DFT results

With r²SCAN, we obtain for a Sb_Te center in hexagonal AuRbTe (P6_3/mmc, hexagonal) (substitution level 1/8) a lattice constant a of 4.705 Å, a lattice constant c of 10.63 Å, a mean distance from the doped site to its 3 nearest neighbours of 2.637 Å and a change in volume per atom of 0.256 %.